crystal, symmetry, method, remark, result
cubic SrF2 (110) on monoclinic As2S3 (010), -, r2SCAN+rVV10 with HSE06 band edges, -, valence band offset ΔEv (positive if lower in As2S3) -2.88 eV; conduction band offset ΔEc (positive if lower in As2S3) 3.48 eV
hexagonal NiAs (10-10)/cubic CaS (100), -, r2SCAN+rVV10, -, minimum distance across the interface d_min 2.57 Å; dipole-induced potential shift at the interface 1.02 eV
V5B6(111) surface, Amm2, DFT (r2SCAN), -, E_surf 3.3 J/m^2
I41/amd YSi2(001) on P-4m2 InGaAs2(100) [zincblende (110)], -, r2SCAN+rVV10, this method failed a lab check: work of separation, interface separation energy 0.938 J/m^2
hexagonal AuSn (10-10)/perovskite CaSnO3 (010), -, r2SCAN+rVV10, -, minimum distance across the interface d_min 2.10 Å; dipole-induced potential shift at the interface 0.0245 eV
"cubic BaF2 (110)/trigonal TiS2 (0001), fit 2", -, r2SCAN+rVV10, -, interface separation energy 0.255 J/m^2; minimum distance across the interface d_min 3.06 Å; dipole-induced potential shift at the interface -0.489 eV
NiMg2O4, P4122, DFT (r2SCAN), -, enthalpy of formation -2.1 eV per atom
"TiO2 (112) [I41/amd] on cubic ZnS (100), fit 2", -, r2SCAN+rVV10 with HSE06 band edges, -, valence band offset ΔEv (positive if lower in ZnS) -1.48 eV; conduction band offset ΔEc (positive if lower in ZnS) -1.29 eV